First-principles data

At the r2SCAN level, the (010) surface of Sr2AlGeP in P21/m (4.2 Å film) shows a surface energy of 0.61 J/m². According to rVV10, monoclinic Bi2In2Te5S in Pm has a mean interatomic distance between sulfur and its 3 nearest neighbouring atoms of 2.690 Å and a mean interatomic distance between tellurium and its 3 nearest neighbouring atoms of 3.095 Å.